{"formula": "Hf2 Se6 Zr1", "sg": "P-3m1, No. 164", "case": "point defect P(Se) (site 2 of 3), dopant: P, 16.7%", "xc": "PBE+D3(BJ)", "remark": "doubtful", "net spin moment of the cell [μB]": 0.143, "largest spin moment on one atom [μB]": 0.036}